Calculated properties

At the HSE06 hybrid DFT level, Sn substituting for Ga near the a-HfO2/a-InGa3Zn2O8 interface (0.4 Å into the amorphous InGa3Zn2O8 from interface 2, at a site bonded to 4 O) (remark: one site in one model; one charge is only metastable; the glass itself may hold the carrier; not converged with the cell's size; this method missed its lab check; includes rebonding) shows a ΔQ = (Σ m_i ΔR_i²)^½ between charge states +1 and -1 of 7.0 amu^½ Å.

At the r2SCAN meta-GGA level, a B–In defect pair (B_Ga–In_Ga) in wurtzite GaN (charge +1, C1 symmetry, local vibrational mode: the 6th highest of 9, mostly of atoms other than the defect's B, in a phonon gap) shows a fraction of the mode's kinetic energy on one N atom 1.51 Å from the defect B atom of 0.48, a fraction of the mode's kinetic energy on one N atom 1.55 Å from the defect B atom of 0.19 and a fraction of the mode's kinetic energy on one N atom 1.52 Å from the defect B atom of 0.18.